Calculated properties

compound	space group	system	method	remark	result
rutile TiO2	P42/mnm	vacancy of Ti, charge -3, spin 1/2, about C1 symmetry, nucleus: Ti with 6 O at 1.87 to 2.03 Å, 1.99 Å from the atom with the most spin	r2SCAN on HSE06 geometries	this charge is never the stable one; in a test radical the isotropic part was over 25% off the all-electron value	⁴⁷Ti isotropic hyperfine coupling constant 5.63 MHz; titanium-47 axial hyperfine parameter b, defined by A∥ = a + 2b -0.23 MHz
hafnium zirconate	Pc, No. 7	hafnium-site titanium, polar orthorhombic phase, Hf and Zr in alternate (001) planes, charge +2, spin 1, about C1 symmetry, nucleus: Ti with 7 O at 1.90 to 2.21 Å, part of the defect, 2.21 Å from the atom with the most spin	HSE06	transition-metal guests' couplings missed their lab check; a lower, rearranged state exists; much of the isotropic part may be the PAW potential's error; the orbital term is left out, and may be large	⁴⁷Ti isotropic hyperfine coupling constant 3.49 MHz
wurtzite GaN	P63mc	interstitial Ti, charge +2, spin 1, about C3v symmetry, nucleus: Ti with 6 N at 2.12 to 2.34 Å and 6 Ga at 2.34 to 2.65 Å, part of the defect and with the most spin	r2SCAN on HSE06 geometries	transition-metal guests' couplings missed their lab check; much of the isotropic part may be the PAW potential's error; the orbital term is left out, and may be large; in a test radical the isotropic part was over 25% off the all-electron value	⁴⁷Ti isotropic hyperfine coupling constant 13.6 MHz